First-principles data

rocksalt sodium bromide by LAK -> bulk modulus B0 24 GPa [lab value: bulk modulus 20.4 GPa (shock wave)]
body-centered tetragonal indium by r2SCAN -> isotropic modulus of rigidity 5.72 GPa, E (polycrystalline average) 16.4 GPa, Poisson's ratio of a randomly oriented polycrystal 0.434, second-order elastic constant C11 68.1 GPa, second-order elastic constant C12 26.4 GPa, second-order elastic constant C13 36.2 GPa [lab value: shear modulus 3.68 GPa (A6), Young's modulus 11 GPa (293 K), Poisson's ratio 0.45 (cast), C11 44.5 GPa (single crystal, 293 K), C12 40 GPa (single crystal), C13 41.5 GPa (body-centered tetragonal, single crystal, 298 K, adiabatic)]
orthorhombic heptachromium tricarbide by revPBE -> magnetic moment 0.00 μB per atom
CsCl-type cesium iodide [Pm-3m] by revPBE -> isotropic modulus of rigidity 3.31 GPa, E (polycrystalline average) 8.56 GPa, Poisson's ratio of a randomly oriented polycrystal 0.295, second-order elastic constant C11 17.5 GPa, second-order elastic constant C12 1.7 GPa, second-order elastic constant C13 1.7 GPa [lab value: shear modulus 7.3 GPa (CsCl type), Young's modulus 18 GPa, Poisson's ratio 0.26 (CsCl type), C11 24.5 GPa (single crystal, 293 K, ultrasonic), C12 6.61 GPa (CsCl type, single crystal, 298 K, adiabatic)]